| compound | system | functional | remark | stable defect charge at EF − EV = 0, with EV that of GaN [e] | most stable defect charge when the Fermi energy is at the bottom of the GaN conduction band [e] |
|---|---|---|---|---|---|
| interstitial H near the interface of SiO₂ with GaN of either polarity | depth 3.6 Å in amorphous SiO₂ from interface 2 (N-polar (0001̄) GaN/a-SiO₂), q = +1: bonded to 1 O, q = -1: bonded to 1 Ga | hybrid DFT (HSE06) | one site in one model; shallow levels aren't counted; includes a wider rearrangement of the stack | 1 | -1 |